{"formula": "Zn6P3Br2Cl", "sg": "P31m, no. 157", "xc": "r²SCAN+D4+SOC", "E_mix (ref. Zn2PBr and Zn2PCl, both P3m1) [meV atom⁻¹]": -0.416}